Compound, Space group, Functional, Mixing energy relative to GaP and InP in the P63mc structure [meV/atom]
ordered In0.5Ga0.5P, Cm, DFT (PBE), 11.35